DFT results

Formula; Case; Theory; Remark; r(Cu-H) [Å]; Shortest Cu–Cu bond [Å]; Longest Cu–Cu bond [Å]; Bond length between surface Cu and adsorbate Si [Å]
adsorbate-free Cu (111) facet; "surface Cu atom (bonded to H and 9 Cu, and to Si of the adsorbate; 0.1 Å above the adsorbate-free surface's top heavy atom) beside the adsorbed product of the step SiH3* → SiH2* + H* (earlier: SiH4 dissociates at its bond to H), at a coverage of 1.14/nm²"; r2SCAN+rVV10; the product may have lower forms; 1.71; 2.48; 2.66; 2.31